Computed values

Calculations on the metathesis reaction GeCl4 + Ga(CH3)3 → GeCl3CH3 + Ga(CH3)2Cl in the gas phase with ωB97X-D3(BJ) yield a length of the newly formed Ge–C bond in the first product of 1.92 Å, a BO_Mayer(Ge–C) of the new bond in product 1 of 1.09, a Ge Hirshfeld charge (first product) of 0.43 e, a Ga-Cl bond length in the second product (bond formed by the reaction) of 2.17 Å, a Mayer bond index for the Ga-Cl bond formed in the second product of 1.04 and a Hirshfeld partial charge q(Ga) in the second product of 0.53 e.